First-principles data

tetragonal Ba1 Mg1 Se2 [P4/mmm] / BLYP (remark: doubtful: it includes the strain energy of another functional's geometry) / energy of mixing from MgSe and BaSe in the Fm-3m structure 279.7 meV/atom